Calculated properties

r2SCAN-D4//ωB97X-D3(BJ) gives the gas-phase proton-transfer reaction SiH2Cl2 + HCOOH → SiH2ClOCHO + HCl (remark: the same calculation in ωB97M-V missed its lab check on activation energies) an enthalpic barrier at 298 K from infinitely separated reactants along the singlet reaction path of 53.7 kJ mol⁻¹.

PBE0-D3(BJ)//ωB97X-D3(BJ) (ωB97X-V for some structures) gives the gas-phase reaction Ru(C6H6) + Si(OH)(NH2)3 → RuH(OSi(NH2)3)(C6H6) (second reactant: a molecular model of a silanol on nitride; surface modeled: silicon nitride) (remark: not checked against measurements; another of the model's groups binds in the highest saddle, which may lie too low) a ΔH‡(298 K) relative to separated reactants on the triplet surface of -3.0 kJ mol⁻¹.

rev-vdW-DF2//PBE0-D3(BJ) gives the gas-phase reaction Al(acac)Cl2 → Al(CH3)Cl2 + CH3C(O)CHCO (acac: acetylacetonate) (remark: the same calculation in ωB97M-V missed its lab check on main-group barriers; the saddle lies below the separated products; a bond opens before this saddle, over an unknown barrier) an activation enthalpy at 298 K (one step) of 258.0 kJ mol⁻¹.

ωB97M-V//PBE0-D3(BJ) predicts that the gas-phase reaction Ta(NEt)(OiPr)3 → Ta(NEt)H(OiPr)2 + Me2CO (remark: not checked against measurements; the saddle lies below the separated products) has an enthalpy of activation at 298 K (one step) of 182.7 kJ mol⁻¹, a one-step free-energy barrier, ΔG‡, at T = 298 K and p = 1 bar of 182 kJ mol⁻¹, a one-step free-energy barrier, ΔG‡, at T = 500 K and p = 1 bar of 181 kJ mol⁻¹ and a one-step free-energy barrier, ΔG‡, at T = 700 K and p = 1 bar of 181 kJ mol⁻¹.

ωB97M-V//ωB97X-D3(BJ) gives the gas-phase reaction MoF6 + Si(OH)(NH2)3 → Mo(OSi(NH2)3)F5 + HF (second reactant: a molecular model of a silanol on nitride; surface modeled: silicon nitride) (remark: not checked against measurements) an enthalpic barrier at 298 K from infinitely separated reactants along the singlet reaction path of 35.5 kJ mol⁻¹.

r2SCAN-D4//ωB97X-D3(BJ) gives the gas-phase reaction SiCl(CH3)3 + cyclo[OSiH2OSiH2OSiH2] → Si(CH3)3(OSiH2OSiH2OSiH2Cl) (second reactant: a molecular model of a siloxane ring of three Si; surface modeled: silica) (remark: not checked against measurements; part of the path wasn't followed, so the barrier may be higher) an enthalpic barrier at 298 K from infinitely separated reactants along the singlet reaction path of 143.6 kJ mol⁻¹.

PBE0-D3(BJ)//ωB97X-D3(BJ) gives the gas-phase protolysis Al(CH3)3 + N2H4 → Al(NH2NH)(CH3)2 + CH4 (remark: the same calculation in ωB97M-V missed its lab check on activation energies) an enthalpic barrier at 298 K from infinitely separated reactants along the singlet reaction path of 3.4 kJ mol⁻¹.

PW6B95-D3(BJ)//ωB97X-D3(BJ) gives the gas-phase reaction SiCl(CH3)3 + Si(O)(OSiH3)3 → SiCl(CH2)(CH3)2 + Si(OH)(OSiH3)3 (second reactant: a molecular model of a non-bridging oxygen, which is an Si-O radical; surface modeled: silica) (remark: not checked against measurements) an activation enthalpy at 298 K relative to the separated reactants on the doublet surface of -28.8 kJ mol⁻¹.

CCSD(T)//PBE0-D3(BJ) predicts that the gas-phase reaction Al(N(CH3)2)2(MeCp) → Al(cyclo[C(CH2)CHCHCHCH])(N(CH3)2) + HN(CH3)2 (remark: the same calculation in ωB97M-V missed its lab check on main-group barriers; the saddle lies below the separated products) has an activation enthalpy at 298 K (one step) of 142.8 kJ mol⁻¹.

CCSD(T)//ωB97X-D3(BJ) gives the gas-phase proton-transfer reaction SiHCl3 + HCOOH → SiHCl2OCHO + HCl (remark: the same calculation in ωB97M-V missed its lab check on activation energies) an enthalpic barrier at 298 K from infinitely separated reactants along the singlet reaction path of 69.9 kJ mol⁻¹.

PW6B95-D3(BJ)//ωB97X-D3(BJ) predicts that the gas-phase reaction Hf(CH3)2Cp2 + cyclo[OSiH2OSiH2OSiH2] → Hf(OSiH2OSiH2OSiH2(cyclo[CHCHCHCHCH]))(CH3)2Cp (second reactant: a molecular model of a siloxane ring of three Si; surface modeled: silica) (remark: not checked against measurements; another of the model's groups binds in the highest saddle, which may lie too low) has an enthalpic barrier at 298 K from infinitely separated reactants along the singlet reaction path of 145.4 kJ mol⁻¹.

r2SCAN-D4//PBE0-D3(BJ) gives the gas-phase reaction BMe2(nBu) → BHMe2 + C4H8 (C4H8: 1-butene) (remark: the same calculation in ωB97M-V missed its lab check; the saddle lies below the separated products) an enthalpy of activation at 298 K (one step) of 131.1 kJ mol⁻¹.

r2SCAN-D4//ωB97X-D3(BJ) gives the exchange reaction SiH(CH3)3(g) + SiH2Cl2(g) → SiHCl(CH3)2(g) + SiH2ClCH3(g) (remark: not checked against measurements) an enthalpic barrier at 298 K from infinitely separated reactants along the singlet reaction path of 218.6 kJ mol⁻¹.

ωB97M-V//PBE0-D3(BJ) gives the gas-phase reaction BMe2(NiPr2) → BHMe2 + iPrN=CMe2 (remark: not checked against measurements) an enthalpy of activation at 298 K (one step) of 203.6 kJ mol⁻¹, a one-step free-energy barrier, ΔG‡, at T = 298 K and p = 1 bar of 204 kJ mol⁻¹, a one-step free-energy barrier, ΔG‡, at T = 500 K and p = 1 bar of 202 kJ mol⁻¹ and a one-step free-energy barrier, ΔG‡, at T = 700 K and p = 1 bar of 201 kJ mol⁻¹.

r2SCAN-D4//PBE0-D3(BJ) gives the gas-phase reaction YCp3 + NH3 → YCp2(NH2) + CpH (remark: not checked against measurements; the saddle lies below the separated products; the barrier from the reactants' complex may be much higher) an apparent enthalpy barrier of the single step at 298 K, relative to infinitely separated reactants of 46.2 kJ mol⁻¹.

ωB97M(2)//PBE0-D3(BJ) predicts that the gas-phase reaction PH2(NiPr2) → PH + HNiPr2 (remark: not checked against measurements; the products need a change of spin) has an enthalpy of activation at 298 K (one step) of 213.1 kJ mol⁻¹.

PW6B95-D3(BJ)//ωB97X-D3(BJ) predicts that the gas-phase abstraction pathway from IrCl(CO)3 + H to Ir(CO)3 + HCl (remark: the same calculation in ωB97M-V missed its lab check on activation energies; strong spin-orbit coupling is left out) has an activation enthalpy at 298 K relative to the separated reactants on the doublet surface of -33.7 kJ mol⁻¹.

PW6B95-D3(BJ)//ωB97X-D3(BJ) gives the gas-phase oxidative addition Ru(chd)(CO)2 + NH3 → RuH(NH2)(chd)(CO)2 (chd: 1,3-cyclohexadiene) (remark: the same calculation in ωB97M-V missed its lab check on activation energies; part of the path wasn't followed, so the barrier may be higher) an enthalpic barrier at 298 K from infinitely separated reactants along the singlet reaction path of 105.1 kJ mol⁻¹.

r2SCAN-D4//ωB97X-D3(BJ) (ωB97X-V for some structures) gives the gas-phase reaction Ru(cymene) + Si(OH)(NH2)3 → RuH(OSi(NH2)3)(cymene) (second reactant: a molecular model of a silanol on nitride; surface modeled: silicon nitride; cymene: p-cymene) (remark: not checked against measurements; another of the model's groups binds in the highest saddle, which may lie too low) an enthalpic barrier at 298 K from infinitely separated reactants along the singlet reaction path of -108.3 kJ mol⁻¹.

r2SCAN-D4//ωB97X-D3(BJ) predicts that the gas-phase reaction Al(CH3)3 + SiH(OSiH3)3 → Al(Si(OSiH3)3)(CH3)2 + CH4 (second reactant: a molecular model of a hydride; surface modeled: silica) (remark: not checked against measurements) has an enthalpic barrier at 298 K from infinitely separated reactants along the singlet reaction path of 115.2 kJ mol⁻¹.

PBE0-D3(BJ) predicts that the gas-phase reaction SiMe3(NMe2) + NH3 → SiMe3(NH2) + HNMe2 (remark: not checked against measurements; the barrier from the reactants' complex may be much higher) has an apparent enthalpy barrier of the single step at 298 K, relative to infinitely separated reactants of 122.9 kJ mol⁻¹ and a ΔS^‡ of the elementary step at 298 K and 1 bar, vs. separated reactants of -169 J/(mol K).

PBE0-D3(BJ) predicts that the gas-phase reaction Al(C2H5)2F → AlH(C2H5)F + C2H4 (remark: the same calculation in ωB97M-V missed its lab check on main-group barriers; the saddle lies below the separated products) has an activation enthalpy at 298 K (one step) of 135.9 kJ mol⁻¹ and an activation entropy ΔS‡ at 298 K, 1 bar, one step of -19 J/(mol K).

ωB97M-V//ωB97X-D3(BJ) predicts that the gas-phase oxidative addition Pt(CH2CHCH2)2 + H2 → PtH2(CH2CHCH2)2 (remark: this method missed its lab check on activation energies) has an enthalpic barrier at 298 K from infinitely separated reactants along the singlet reaction path of 72.3 kJ mol⁻¹.

PBE0-D3(BJ)//ωB97X-D3(BJ) predicts that the gas-phase protolysis Ru(C2H5)Cp(CO)2 + CH3OH → Ru(CH3O)Cp(CO)2 + C2H6 (remark: the same calculation in ωB97M-V missed its lab check on activation energies) has an enthalpic barrier at 298 K from infinitely separated reactants along the singlet reaction path of 197.0 kJ mol⁻¹.

optB88-vdW//PBE0-D3(BJ) gives the gas-phase reaction cyclo[C(CH3)CH2CH2CH2CH2CH] → cyclo[C(CH3)CHCH2CH2CHCH] + H2 (remark: the same calculation in ωB97M-V missed its lab check on main-group barriers) an activation enthalpy at 298 K (one step) of 223.5 kJ mol⁻¹.

PW6B95-D3(BJ)//ωB97X-D3(BJ) gives the gas-phase abstraction CuCl + CH3 → Cu + CH3Cl (remark: the same calculation in ωB97M-V missed its lab check on activation energies) an activation enthalpy at 298 K relative to the separated reactants on the doublet surface of 24.6 kJ mol⁻¹.

ωB97M-V//PBE0-D3(BJ) predicts that the gas-phase reaction Al(N(CH3)2)2(EtCp) → Al(cyclo[C(CH2CH2)CHCHCHCH])(N(CH3)2) + HN(CH3)2 (remark: this method missed its lab check on main-group barriers; a bond opens before this saddle, over an unknown barrier) has an activation enthalpy at 298 K (one step) of 163.0 kJ mol⁻¹.

PBE0-D3(BJ) gives the gas-phase reaction Ir(Me-amd)(cod) + NH3 → Ir(NH2)(cod) + HMe-amd (Me-amd: N,N'-dimethylacetamidinato, cod: 1,5-cyclooctadiene) (remark: not checked against measurements; the saddle lies below the separated products; the reactants first form a complex; the barrier from the reactants' complex may be much higher) an apparent enthalpy barrier of the single step at 298 K, relative to infinitely separated reactants of -18.0 kJ mol⁻¹ and a ΔS^‡ of the elementary step at 298 K and 1 bar, vs. separated reactants of -180 J/(mol K).

r2SCAN-D4//PBE0-D3(BJ) gives the gas-phase reaction SnMe3(nBu) → SnHMe3 + C4H8 (C4H8: 1-butene) (remark: not checked against measurements) an enthalpy of activation at 298 K (one step) of 288.7 kJ mol⁻¹.

ωB97M-V//ωB97X-D3(BJ) predicts that the gas-phase reaction SiCl(CH3)3 + Si(OH)2(OSiH3)2 → Si(CH3)3(OSi(OH)(OSiH3)2) + HCl (second reactant: a molecular model of a geminal silanol; surface modeled: silica) (remark: not checked against measurements) has an enthalpic barrier at 298 K from infinitely separated reactants along the singlet reaction path of 93.0 kJ mol⁻¹.

rev-vdW-DF2//ωB97M-V gives the gas-phase reaction Si2H6 → SiH4 + SiH2 (remark: the same calculation in ωB97M-V missed its lab check on main-group barriers; the saddle lies below the separated products) an activation enthalpy at 298 K (one step) of 161.3 kJ mol⁻¹.

r2SCAN-D4//ωB97X-D3(BJ) gives the gas-phase reaction MoO2Br2 + C6H5OH → MoO(OC6H5)(OH)Br2 (second reactant: a molecular model of a phenolic hydroxyl; surface modeled: an oxidised carbon mask, or a resist) (remark: not checked against measurements) an enthalpic barrier at 298 K from infinitely separated reactants along the singlet reaction path of 54.9 kJ mol⁻¹.